Ag7Cu [R-3m, no. 166] ((0001) in-plane biaxial strain of -3%) was studied in MEAM (force field), where its mean atomic volume equals 16 Å^3/atom. Within r2SCAN meta-GGA, pyrochlore-type Sc2Si2O7 (shear strain of +4.5% between the [001] and [110] directions) (remark: doubtful) is found to have a hole effective mass mh* harmonically averaged over directions of 1.408 m_e. cubic ScPb2TaO6 (at 12 GPa) was studied in r2SCAN meta-GGA, where its hole effective mass mh* harmonically averaged over directions equals 0.461 m_e. U2Ni2In [P4/mbm, no. 127] ((001) in-plane biaxial strain of +2.4%) was studied in r2SCAN meta-GGA, where its density of states within about 0.2 eV of the Fermi energy equals 1.878 states/eV per atom, its spin polarization near EF equals 57.88 % and its largest atomic spin magnetic moment equals 1.698 Bohr magnetons.